Simulation summary

In2Ga2S3Se3 in Cm, #8, neutral Ga interstitial, 30-atom cell
functional: HSE06+D3(BJ)
calculated largest gap near E_F: 0.410 eV
calculated HOMO-LUMO gap: 0.000 eV

Cd4ZnS4Te in Imm2, #44
functional: LDA
calculated smallest direct gap: 0.275 eV

YFe4Ge2, slab model of the (100) surface, about 7 Å thick, with Si for the outermost Ge
functional: HSE06
calculated band gap: 0.00 eV

Ta2VO6 in P4_2/mnm, #136, Te substituting for Ta, 12.5% Te
functional: HSE06
remark: not the ground state
calculated HOMO-LUMO gap: 1.145 eV
net spin magnetization integrated over the cell: 11 μB
highest spin magnetic moment among all atomic sites: 2.362 μB

Hf2AgZn2 in P4/mbm, #127
functional: PBEsol
remark: without LO-TO splitting
highest-frequency Γ mode without LO–TO splitting: 246 cm-1

Hf3Ti2Ge3 in P6_3/mcm, #193, Si substituting for Ge, 1 in 12
functional: optB88-vdW
mean density of states in a window of roughly ±0.4 eV centred on E_F: 0.555 states/eV per atom

CoPt, slab model of the (001) surface, about 7 Å thick, with Pd for the outermost Pt
functional: PBEsol
mean density of states in a window of roughly ±0.2 eV centred on E_F: 1.080 states/eV per atom
spin polarization ratio near the Fermi energy: -63.37 %
highest spin magnetic moment among all atomic sites: 1.894 μB

TaRh7 in Fm-3m, #225, Fe substituting for Rh (next to 12 Rh), 1 in 28
functional: PET-OMat-S (machine-learned potential)
substitutional energy: -0.02 eV

cuprous hexafluoroantimonate (CuSbF6) in P-31c, #163, Zn substituting for Cu, 1 in 6
functional: mBEEF
mean density of states in a window of roughly ±0.4 eV centred on E_F: 0.159 states/eV per atom

CaY5Se6 (010) in C2/m, #12, 6.0 Å film
functional: r2SCAN
⟨d_NN⟩: 2.827 Å
height difference between the highest and lowest nuclei in the film: 4.246 Å
shortest interatomic contact: 2.757 Å

Nb2VCr in C2, #5
functional: HSE06
mean density of states in a window of roughly ±0.4 eV centred on E_F: 0.664 states/eV per atom
ΔH_mix relative to V3Cr (Immm) and Nb3Cr (Immm): 23.11 meV atom⁻¹

K2Ag2GeSe4 in Fddd, (010) surface, 10.2 Å film
functional: LDA
IP: 5.40 eV

BaPbI, neutral I vacancy in a sheet, 24-atom cell
functional: r2SCAN
remark: doubtful
net spin magnetization integrated over the cell: 0.500 μB
highest spin magnetic moment among all atomic sites: 0.027 μB

BaLa2SnO6 in P21/c, Ti substituting for Sn, 1 in 4
functional: HSE06
a-axis lattice constant: 5.803 Å
unit-cell parameter b: 6.317 Å
c lattice constant: 10.46 Å
average of the 6 shortest interatomic distances from the doping site: 2.001 Å
relative change in mean atomic volume: -1.322 %

Ba2WO3F4 in Cc, Br substituting for F (site 3 of 4), 1 in 16
functional: r2SCAN
remark: doubtful: the cell isn't fully relaxed
substitutional energy: 3.01 eV

copper(II) aluminate spinel, Ir substituting for Al, 6.25% Ir
functional: r2SCAN+D3(BJ)
spin polarization ratio near the Fermi energy: -91.31 %
net spin magnetization integrated over the cell: 8 μB
highest spin magnetic moment among all atomic sites: 0.648 μB